Within rev-vdW-DF2, the band of the O-H stretch of weakly hydrogen-bonded OH bonded to Si (the lower in wavenumber of 2 such; one mode per cell) at the reacting site before the step O-HfCl3* + glycol → O-HfCl2(OCH2CH2OH)* + HCl (earlier: HfCl4 binds at O-H and loses Cl as HCl) on hydroxylated (101) face of α-cristobalite SiO₂ with 4.9 OH nm⁻² present as single silanols (simulation cell of 1.6 nm²) is found to have an avg. bond length (stretching bonds) of 0.980 Å.

Within DFT-PBEsol, the band of the Si-H stretch of SiH bonded to three Si (2 modes per cell) beside the reacting site before the step B2H6(g) → BH3* + BH3(g) (at two neighbouring top atoms (bare Si and bare Si)) on Si(111) surface with all other sites capped by H (simulation cell of 1.2 nm²) is found to have an avg. bond length (stretching bonds) of 1.508 Å.